Computed values

Mo3 S3 Te5 W1 (Pm, monoclinic), -1.6% equibiaxial strain in (001)
functional: rev-vdW-DF2
largest Mo–ligand distance in the first coordination shell: 2.740 angstrom
out-of-plane strain ε⊥ for the (001) orientation: 0.857 %